First-principles data

La2WO6 in P212121
functional: r²SCAN
O 2p orbital occupancy per atom: 4.8
O 2p-band center vs. VBM (occupied states): -1.90 eV

TiFeNi2 in P4/mmm
functional: r²SCAN
magnetic moment per atom: 0.5 Bohr magnetons per atom

Cu2Ti3O8 in No. 12
functional: r²SCAN
largest spin magnetic moment in an atom-centered sphere: 0.66 μ_B

RbBeSnCl5 in No. 15
functional: r2SCAN+rVV10
electric field gradient Vzz at Rb: -4.65 ×10²¹ V/m²
electric field gradient asymmetry η at the rubidium nucleus: 0.96
absolute value of eQV_zz/h at the rubidium nucleus: 15.0 MHz
highest nuclear quadrupole resonance frequency of rubidium: 8.57 MHz
electric field gradient Vzz at Be: -0.038 ×10²¹ V/m²
electric field gradient asymmetry η at the beryllium nucleus: 0.47